monoclinic F3 K1 Rb2 (space group C2/c, monoclinic) was studied in DFT (r2SCAN), where its formation energy referenced to the Fm-3m phases of KF and RbF equals 6.466 meV per atom.